Calculations on SrCaNBr [P2/m] with DFT (LDA) yield a hole effective mass (harmonic mean over directions) of 1.865 mₑ, a G_Hill of 36.81 GPa, an E_Hill of 92.00 GPa, a highest zone-center phonon frequency of the computed cell of 447.3 cm⁻¹, a formation energy referenced to the R3̄m phases of Sr₂NBr and Ca₂NBr of 28.32 meV per atom and a Voigt-Reuss-Hill Poisson ratio ν_VRH of 0.250. Calculations on orthorhombic Zr₂PbCaO₆ [Imm2] with DFT (r2SCAN) yield a hole effective mass (harmonic mean over directions) of 1.843 mₑ and a highest zone-center phonon frequency of the computed cell of 778.9 cm⁻¹. Calculations on tetragonal ordered Ge₀.₂Si₀.₈C [I4̄m2] with DFT (r2SCAN) yield a hole effective mass (harmonic mean over directions) of 0.462 mₑ, a G_Hill of 193.8 GPa, an E_Hill of 449.2 GPa, a C11 of 514.5 GPa and a C12 of 15.23 GPa. Calculations on orthorhombic PdNa₂O₂ [Cmc2₁] with HLE17 (remark: doubtful) yield a hole effective mass (harmonic mean over directions) of 3.093 mₑ.